Calculated properties

Task: estimate the r2SCAN result for a Ga atom (bonded to 4 O; 2.47 Å from the defect) at an O vacancy holding two H (charge +2; as one H on metal and a hydroxyl; the missing O was bonded to 3 Ga; nearest metals Ga at 1.8 Å, Ga at 1.8 Å, Ga at 2.5 Å, Ga at 3.3 Å and Ga at 3.4 Å) in amorphous Ga-Zn-O with Ga:Zn = 5:1 (remark: such values missed their lab check; a learned potential made the glass).
Answer: NQCC C_Q for Ga-71 -20.7 MHz and ηQ 0.55

Q: What does HSE06 on r2SCAN geometries give for an O atom (bonded to 1 In and 2 Ga at 1.82 to 2.14 Å) in amorphous In-Ga-O with In:Ga = 1:2 (defect-free quenched configuration #4) (remark: such values missed their lab check; a learned potential made the glass)?
A: The oxygen-17 quadrupolar coupling C_Q is 5.97 MHz.

Task: estimate the r2SCAN result for the Hf vacancy neighboring a H interstitial in ferroelectric orthorhombic HfO2 (charge -1, C1 symmetry, local vibrational mode: the 2nd highest of 3, a bend or wag of H across its bond to O).
Answer: proportion of the vibrational mode's kinetic energy localised on the hydrogen of the defect 0.92 and modal KE fraction (O neighbour, 0.98 Å from defect H) 0.07

Task: estimate the PBEsol result for a freestanding 0.49-nm-thick (110)-oriented thin film of Ni [Fm-3m] (4 atomic layers thick, [001] transport direction, T = 300 K) (remark: not checked against measurements).
Answer: ballistic Landauer conductance per width 8.93 G₀/nm, ballistic conductance normalised to cross-sectional area 1.41 ×10¹⁵ S/m², area-normalized ballistic conductance relative to bulk 0.729, (σ/τ)/(σ/τ)_bulk at equal constant τ 0.699 and ratio of majority-spin to total ballistic conductance 34 %

Task: estimate the r2SCAN result for an O atom (bonded to 4 Zn; 3.19 Å from the defect) at interstitial H (charge -1; as a hydroxyl; nearest metals Ga at 2.4 Å, Zn at 2.5 Å, Zn at 2.5 Å, Zn at 2.7 Å and Zn at 2.7 Å) in amorphous Ga-Zn oxide (Ga:Zn = 1:2) (remark: such values missed their lab check; a learned potential made the glass; metals trap two of the electrons, and in HSE06 such forms are almost never as stable as charge +1; includes a lasting rearrangement of the glass).
Answer: oxygen-17 quadrupolar coupling C_Q 3.23 MHz and ηQ 0.62

Task: estimate the HSE06 result for a P-on-Si substitution neighboring the O vacancy in ZrSiO4 [I41/amd] (most favourable atomic arrangement for each defect charge) (remark: the spin is unsure; not checked against measurements).
Answer: charge-state -1 relaxation volume, Fermi level pinned to the valence band edge -1.0 Å3, ΔV_rel (q = -1, EF = EC) -5.4 Å3, linear strain dependence of the formation energy under in-plane biaxial tension on (001), defect charge -1, Fermi level pinned at the valence band edge 54 meV/%, strain sensitivity of the defect formation energy under [100] uniaxial tensile stress, signed minimum over orientations (q = -1, Fermi level at VBM) 16 meV/% and max. dE_f/dε over orientations (uniaxial stress ∥ [100], tensile ε > 0, q = -1, EF = E_VBM) 36 meV/%

Q: What does rev-vdW-DF2 give for the reaction HfH(cyclo[CCHCHCHCH])(NH)* → Hf(cyclo[CCHCHCHCH])(NH)* + H* on Hf/N-terminated HfN(100) (remark: this method missed its lab check)?
A: The barrier height from the adsorbed reactant to the transition state is 1.33 eV.

Task: estimate the HSE06 on r2SCAN+rVV10 geometries result for GaInS3 quintuple layer of α-In2Se3 type (S-In-S-Ga-S from the top) (relaxed from a polar start, tetrahedral metal below and octahedral metal above) (remark: not checked against measurements).
Answer: theoretical bandgap energy 1.8 eV

Task: estimate the rev-vdW-DF2 result for an ordered monolayer of the carboxylic acid C19H38O2 (R-COOH → RCOO* + ½ H2, R = octadecyl) on bare Ru(0001) substrate (5.29 molecules/nm², 1 per cell) (remark: not checked against measurements).
Answer: SAM formation energy per molecule vs the unfunctionalized surface and gas-phase precursor (negative if exothermic) -2.69 eV, ΔE_rxn per unit area (vs uncoated surface + gas, negative if exothermic) -14.2 eV/nm² and WF of the uncoated surface 5.36 eV

Task: estimate the harmonic transition-state theory on r2SCAN+rVV10//rev-vdW-DF2 result for the reaction NH3* → NH2* + H* on Ir(111) precovered with 1.9 hfac per nm² (1.61 nm² cell, hfac: hexafluoroacetylacetonate) (remark: the same calculation in rev-vdW-DF2 missed its lab check on clean surfaces' barriers).
Answer: log10 k_fwd (s⁻¹) at 200 °C -2.6, log10 k_fwd (s⁻¹) at 300 °C 0.1 and log10 k_fwd (s⁻¹) at 400 °C 2.1

Q: What does G0W0@ωB97X-D3(BJ)//ωB97X-D3(BJ) give for gaseous WCl5(PMe3) (name: pentachloro(trimethylphosphine)tungsten) (remark: not checked against measurements)?
A: The binding energy of the occupied level numbered 13 from the HOMO, degenerate sets counted once is 13.4 eV, the binding energy of the occupied level numbered 14 from the HOMO, degenerate sets counted once is 13.6 eV, the binding energy of the occupied level numbered 15 from the HOMO, degenerate sets counted once is 13.9 eV, the binding energy of the occupied level numbered 16 from the HOMO, degenerate sets counted once is 14.6 eV, the binding energy of the occupied level numbered 17 from the HOMO, degenerate sets counted once is 14.7 eV and the binding energy of the occupied level numbered 18 from the HOMO, degenerate sets counted once is 15.1 eV.

Task: estimate the r2SCAN ΔSCF on HSE06 geometries result for an O atom (bonded to 1 Al at 1.76 Å and 2 In at 2.00 to 2.15 Å; 4.5 Å from the defect's centre; 2.0 Å into the amorphous InGaZnO4 from the interface) at an O vacancy with added 2 Cl (charge +2; 1.2 Å into the amorphous InGaZnO4 from the interface) in a stack of amorphous Al2O3 on amorphous InGaZnO4 (remark: atoms' shifts narrowly missed their lab check; one small model of the interface; includes a wider rearrangement of the stack).
Answer: change in the same atom's O 1s binding energy on introducing the defect 0.82 eV

Task: estimate the HISS result for interstitial H in amorphous Sn-Zn oxide (Sn:Zn = 1:2) (154-atom sample no. 5, Fermi level at the conduction band minimum, against ½H2) (remark: a learned potential made the glass; not checked against measurements).
Answer: lowest defect formation energy over all sites, charge state +1 -0.71 eV and formation energy at the energetically preferred site for net charge -1, taking only the hydride form for the -1 state 0.13 eV

Task: estimate the transition-state theory on RPBE with PBEsol's prefactor result for a single Mo adatom at a type-A step edge (square microfacet) of Pd(111) (remark: the same calculation in r2SCAN+rVV10 missed its lab check on barriers; the adatom is metastable, as it's lower once it enters or rearranges the surface; functionals disagree on its spin; the slab's magnetism may be an artefact; the prefactor is assumed, and may be tenfold off).
Answer: k_terrace per path for hopping (T = 25 °C) 2.1e+11 s⁻¹

Task: estimate the transition-state theory on r2SCAN+rVV10 result for the reaction Ge-S + H2S → Ge-SH + H-S of one molecule with one Ge-S bond in amorphous phase of GeS2 (representative scissile bond of 2.26 Å, attacked Ge center 4-fold coordinated by S, departing S 2-fold by Ge with a bond angle of 82°) (remark: not checked against measurements; a learned potential made the glass; no tunnelling or back reaction).
Answer: log10 of the pre-exponential factor in s⁻¹ at 25 °C, including the zero-point contribution 13.4, decadic logarithm of the rate coefficient in s⁻¹ for a molecule in the site neighbouring the bond at 400 °C 9.3, log₁₀ of the pseudo-first-order rate constant per bond in s⁻¹, in equilibrium with gas at 1 bar and 400 °C -4.9, log10 of the pre-exponential factor in s⁻¹ at 400 °C, including the zero-point contribution 12.8, decadic logarithm of the rate coefficient in s⁻¹ for a molecule in the site neighbouring the bond at 900 °C 10.6 and log₁₀ of the pseudo-first-order rate constant per bond in s⁻¹, in equilibrium with gas at 1 bar and 900 °C -0.7

Q: What does HSE06 give for an Er-on-Al substitution in zinc-blende AlSb?
A: The d_min(Er–Sb), q = 0 is 2.89 Å and the displacement of Er from the lattice site in charge state 0 is 0.22 Å.

Task: estimate the HSE06 result for a Si-on-Hf substitution neighboring a W-on-Hf substitution in ZrHfO4 [Pc] (polar orthorhombic phase, Hf and Zr in alternate (001) planes, charge 0, spin 1, about C1 symmetry, nucleus: Hf with 7 O at 2.03 to 2.30 Å, 3.74 Å from the atom with the most spin) (remark: hardly checked against measurements for such a metal; the isotropic part lacks core polarization).
Answer: ¹⁷⁷Hf isotropic hyperfine parameter a_iso 3.31 MHz and axial part (A∥ − A_iso)/2 of the ¹⁷⁷Hf hyperfine tensor 0.28 MHz

Q: What does HSE06 give for an ordinary C–C bond in the vicinity of the interface of SiO2 with the polar surfaces of 4H-SiC (model 4) (1.1 Å into the 4H-SiC from interface 1, the Si face, (0001), of 4H-SiC against SiO2, at a site bonded to 1 C + 3 Si) (remark: one site in one model)?
A: The shortest distance across the site, C-C (charge state -1) is 2.59 Å.

Q: What does HSE06 give for carbon interstitial close to the amorphous HfO2/amorphous In3GaZn2O8 interface (0.9 Å into the amorphous In3GaZn2O8 from interface 2, bonded to 3 O at charge +4, bonded to 1 In + 2 O at charge +2) (remark: one site in one model; this method missed its lab check)?
A: The isotropic hyperfine constant a_iso for C-13 on the atom carrying the most spin, charge state +3 is 310.5 MHz.

Task: estimate the r2SCAN result for Ge on Si's site next to interstitial H in 4H-SiC [P63mc] (on the quasi-cubic site of Si, net spin 1 μB at charge 0 and 0 μB at charge -1) (remark: one charge is never the lowest (negative U); the pair isn't bound at some charges; this method missed its lab check).
Answer: charge-state transition level (0/1−) referenced to the VBM 0.83 eV and charge-state transition level (0/1−) under the CBM 1.77 eV

Task: estimate the r2SCAN result for an O atom (bonded to 2 Ga and 1 Zn; to 3 Ga and 1 Zn without the defect; 3.03 Å from the defect) at an O vacancy holding one H (charge +1; as H on metal; the missing O was bonded to 2 Ga and 1 Zn; nearest metals Ga at 1.6 Å, Zn at 2.6 Å, Ga at 2.7 Å, Ga at 2.9 Å and Ga at 3.1 Å) in amorphous In-Ga-Zn oxide (In:Ga:Zn = 1:2:1) (remark: such values missed their lab check; a learned potential made the glass).
Answer: oxygen-17 quadrupolar coupling C_Q 5.06 MHz and ηQ 0.04

Q: What does r2SCAN+rVV10 give for lone zinc adatom on suspended monolayer 1H-WSe2 with one W and three of its coordinating Se atoms missing, cut from the upper surface (remark: this method missed its lab check)?
A: The E_bind at the most favourable binding site, free-atom reference, positive when bound is 1.80 eV, the saddle-point energy for permeation relative to the free atom is -1.46 eV, the energy at the most stable site relative to bulk Zn is -0.12 eV, the energy relative to bulk Zn at the transition state for passing through is 0.23 eV, the most favorable site energy, adatom on the perfect sheet as reference is -1.62 eV and the energy relative to an adatom on the pristine sheet at the transition state for passing through is -1.28 eV.

Q: What does PBEsol with spin–orbit coupling + Landauer transport give for Cu impurity at the bcc W Σ5 (210)[001] symmetric tilt GB (dopant on W site, 1.11 dopant atoms/nm²) (remark: the same calculation in r2SCAN missed its lab check on pure metals' clean boundaries; may not be converged)?
A: The additional specific resistance due to the solute is -0.010 fΩ m², the area-specific resistance is 1.58 fΩ m², the average probability of electron reflection is 55.6 % and the Landauer conductance divided by cross-sectional area is 0.3521 ×10¹⁵ S/m².

Q: What does RPBE//rev-vdW-DF2 give for the reaction SiH* → H* + Si* on Co/Si-terminated CoSi2(110)?
A: The barrier height from the adsorbed reactant to the transition state is 0.68 eV.

Q: What does HSE06 give for a W interstitial in BiSbTe3 [P2/m] (ordered alloy) (remark: a lower state may be missing; a further charge may be stable; this method missed its lab check)?
A: The q_max (stable charge states) is 3 e and the lower limit of the stable charge states is 0.00 e.

Q: What does CCSD(T)//ωB97X-D3(BJ) give for the gas-phase dissociative electron attachment e⁻ + MnCp2 → MnCp⁻ + Cp (remark: not checked against measurements; some of this molecule's thresholds have a large triples correction; a ground state's spin is unsure)?
A: The 0 K thermochemical limit for the reaction is 2.40 eV.

Q: What does PBEsol give for diffusion of the pair of substitutional Ag and a vacancy on Si sites along the (211) twin boundary in C11b WSi2 (remark: not checked against measurements; may be too low, as the bulk's cell is small)?
A: The E_segr vs the same defect in bulk WSi2 (<0 = bound) is -2.65 eV.

Q: What does r2SCAN ΔSCF give for the N vacancy neighboring a H interstitial in alpha-GaN (charge +2, atom: Ga with 3 N at 1.88 Å, 2.3 Å from the defect) (remark: such values missed their lab check, which had only other elements; the H fills the vacancy)?
A: The Ga 2p core-level shift (CLS) referenced to the ideal bulk crystal is 1.53 eV, the Ga 2p initial-state CLS vs. defect-free bulk is 1.62 eV and the final-state contribution to the Ga 2p core-level shift relative to the perfect crystal is -0.09 eV.

Task: estimate the harmonic transition-state theory on rev-vdW-DF2 result for the reaction Ni(CH2CHCH2)(Cp)* → Ni(cyclo[CCHCHCHCH])(CH2CHCH2)* + H* on Ni/Si-terminated NiSi(111) precovered with 1.9 (Cp) per nm² (1.54 nm² cell) (remark: this method missed its lab check on clean surfaces' barriers; may be too fast, as any rise to the separated fragments isn't counted).
Answer: log10 k_fwd (s⁻¹) at 200 °C 1.7, log10 k_fwd (s⁻¹) at 300 °C 3.8, log10 k_fwd (s⁻¹) at 400 °C 5.3 and common logarithm of the reaction probability per surface collision from the gas phase at 300 °C, layer blocking not included 0.0

Task: estimate the r2SCAN result for the C_i-N_i defect pair in Co [Fm-3m] (supercell with 108 lattice sites) (remark: not checked against measurements; r2SCAN overstates cobalt's moment).
Answer: binding energy Eb in the most energetically favorable arrangement identified (positive values indicate attraction) 0.205 eV

Q: What does HSE06 give for a Ca-on-Al substitution neighboring a Cu interstitial in sapphire (Al2O3) (charge +1, spin 1/2, about C1 symmetry, nucleus: O with 4 Al at 1.89 to 2.09 Å and 1 Cu at 2.03 Å, 2.03 Å from the atom with the most spin)?
A: The integrated p spin density inside the atomic PAW sphere is 0.025 electrons.

Q: What does r2SCAN give for an Au-on-Ta substitution in LiNbO3-type TaLiO3?
A: The Q_Bader(Au), q = +3 is 1.85 e, the Q_Bader(Au), q = +2 is 1.87 e, the Q_Bader(Au), q = +1 is 1.84 e, the Q_Bader(Au), q = 0 is 1.79 e, the Q_Bader(Au), q = -1 is 1.56 e and the Q_Bader(Au), q = -3 is 1.02 e.